DFT results

La3Ni8Zn3 in Immm by r2SCAN meta-GGA → optical absorption per unit volume of a small spherical particle in water between 400 and 700 nm 16 μm²/μm³, optical absorption per unit volume of a small spherical particle in water between 700 and 1350 nm 4.8 μm²/μm³
La6PTe3S2 in C2/m by r²SCAN+rVV10 → optical absorption per unit volume of a small spherical particle in water between 400 and 700 nm 14 μm²/μm³, optical absorption per unit volume of a small spherical particle in water between 700 and 1350 nm 20 μm²/μm³
NiPdSi2 in P21/m by r2SCAN meta-GGA → optical absorption per unit volume of a small spherical particle in water between 400 and 700 nm 13 μm²/μm³, optical absorption per unit volume of a small spherical particle in water between 700 and 1350 nm 7.4 μm²/μm³
Sc2NiSe in Cmcm by r2SCAN meta-GGA → optical absorption per unit volume of a small spherical particle in water between 400 and 700 nm 18 μm²/μm³, optical absorption per unit volume of a small spherical particle in water between 700 and 1350 nm 8.8 μm²/μm³
Ca2Ag3AlGe4 in P-4m2 by r2SCAN meta-GGA → optical absorption per unit volume of a small spherical particle in water between 400 and 700 nm 15 μm²/μm³, optical absorption per unit volume of a small spherical particle in water between 700 and 1350 nm 6.4 μm²/μm³
ScTa2Ru in Immm by r2SCAN meta-GGA → optical absorption per unit volume of a small spherical particle in water between 400 and 700 nm 9.3 μm²/μm³, optical absorption per unit volume of a small spherical particle in water between 700 and 1350 nm 4.4 μm²/μm³
LaCu2Sb2O4Te2 in I4/mmm by r²SCAN+rVV10 → optical absorption per unit volume of a small spherical particle in water between 400 and 700 nm 12 μm²/μm³, optical absorption per unit volume of a small spherical particle in water between 700 and 1350 nm 10 μm²/μm³
YGa2Ge in P4/mmm by r2SCAN meta-GGA → optical absorption per unit volume of a small spherical particle in water between 400 and 700 nm 10 μm²/μm³, optical absorption per unit volume of a small spherical particle in water between 700 and 1350 nm 2.9 μm²/μm³
Pd5Si in Cmcm by r2SCAN meta-GGA → optical absorption per unit volume of a small spherical particle in water between 400 and 700 nm 19 μm²/μm³, optical absorption per unit volume of a small spherical particle in water between 700 and 1350 nm 4.3 μm²/μm³
Ag6InSb in P4/mmm by r2SCAN meta-GGA → optical absorption per unit volume of a small spherical particle in water between 400 and 700 nm 17 μm²/μm³, optical absorption per unit volume of a small spherical particle in water between 700 and 1350 nm 3.3 μm²/μm³
PtInTe4 in C2/m by r²SCAN+rVV10 → optical absorption per unit volume of a small spherical particle in water between 400 and 700 nm 14 μm²/μm³, optical absorption per unit volume of a small spherical particle in water between 700 and 1350 nm 4.2 μm²/μm³
Y6Ir5Zn in Immm by r2SCAN meta-GGA → optical absorption per unit volume of a small spherical particle in water between 400 and 700 nm 24 μm²/μm³, optical absorption per unit volume of a small spherical particle in water between 700 and 1350 nm 4.7 μm²/μm³
ScPd2Ga in P6_3/mmc by r2SCAN meta-GGA → optical absorption per unit volume of a small spherical particle in water between 400 and 700 nm 19 μm²/μm³, optical absorption per unit volume of a small spherical particle in water between 700 and 1350 nm 6.5 μm²/μm³
Sc8Au2C3N3 in P-3m1 by r2SCAN meta-GGA → optical absorption per unit volume of a small spherical particle in water between 400 and 700 nm 26 μm²/μm³, optical absorption per unit volume of a small spherical particle in water between 700 and 1350 nm 8.1 μm²/μm³
LaMg2Pd2Sn2 in R-3m by r2SCAN meta-GGA → optical absorption per unit volume of a small spherical particle in water between 400 and 700 nm 19 μm²/μm³, optical absorption per unit volume of a small spherical particle in water between 700 and 1350 nm 11 μm²/μm³
Sr5CaAu6 in Immm by r2SCAN meta-GGA → optical absorption per unit volume of a small spherical particle in water between 400 and 700 nm 36 μm²/μm³, optical absorption per unit volume of a small spherical particle in water between 700 and 1350 nm 8.8 μm²/μm³
Zr6ZnTe2 in P-62m by r2SCAN meta-GGA → optical absorption per unit volume of a small spherical particle in water between 400 and 700 nm 15 μm²/μm³, optical absorption per unit volume of a small spherical particle in water between 700 and 1350 nm 4.4 μm²/μm³
Y4ZnAl3 in P4/mmm by r2SCAN meta-GGA → optical absorption per unit volume of a small spherical particle in water between 400 and 700 nm 13 μm²/μm³, optical absorption per unit volume of a small spherical particle in water between 700 and 1350 nm 2.9 μm²/μm³
CaPdGe in P-62m by r2SCAN meta-GGA → optical absorption per unit volume of a small spherical particle in water between 400 and 700 nm 22 μm²/μm³, optical absorption per unit volume of a small spherical particle in water between 700 and 1350 nm 5.9 μm²/μm³
BaCu6P4 in I4/mmm by r2SCAN meta-GGA → optical absorption per unit volume of a small spherical particle in water between 400 and 700 nm 30 μm²/μm³, optical absorption per unit volume of a small spherical particle in water between 700 and 1350 nm 5.1 μm²/μm³
Ta5Ni in C2/m by r2SCAN meta-GGA → optical absorption per unit volume of a small spherical particle in water between 400 and 700 nm 13 μm²/μm³, optical absorption per unit volume of a small spherical particle in water between 700 and 1350 nm 3.5 μm²/μm³
CoGaSn in F-43m by r2SCAN meta-GGA → optical absorption per unit volume of a small spherical particle in water between 400 and 700 nm 13 μm²/μm³, optical absorption per unit volume of a small spherical particle in water between 700 and 1350 nm 7.7 μm²/μm³
Mg4Ir2GaSi in P-6m2 by r2SCAN meta-GGA → optical absorption per unit volume of a small spherical particle in water between 400 and 700 nm 16 μm²/μm³, optical absorption per unit volume of a small spherical particle in water between 700 and 1350 nm 5.8 μm²/μm³
Cu2GeS3 in Imm2 by r2SCAN meta-GGA → optical absorption per unit volume of a small spherical particle in water between 400 and 700 nm 7.7 μm²/μm³, optical absorption per unit volume of a small spherical particle in water between 700 and 1350 nm 3.9 μm²/μm³